DFT results

## alpha-alumina (R-3c), complex of Mg at the Al position and an O vacancy defect, charge 0, spin 1/2, about C1 symmetry, nucleus: Al with 5 O at 1.80 to 1.96 Å, 2.91 Å from the atom with the most spin
DD-PBE0 on HSE06 geometries results
remark: the isotropic part lacks core polarization
²⁷Al isotropic hyperfine coupling constant: 52.9 MHz
axial hyperfine coupling constant b of ²⁷Al with A∥ = a + 2b: 8.12 MHz

## COS on Ir(111) bearing a (2×2) quarter layer of O at fcc sites, adsorbed as the whole molecule, 0.98 per square nanometre
r2SCAN+rVV10 results
remark: at best metastable, as a reacted form is lower in r2SCAN+rVV10
length of the shortest adsorbate-to-surface S-Ir bond: 2.29 Å
length of the shortest adsorbate-to-surface C-Ir bond: 2.11 Å
largest-magnitude change in S-C bond length on adsorption (signed): 0.214 Å
largest-magnitude change in C-O bond length on adsorption (signed): 0.028 Å